Simulation summary

[DFT-PBE] monoclinic Ag3 Pt1 (P2/m): volume = 17.2 Å³ per atom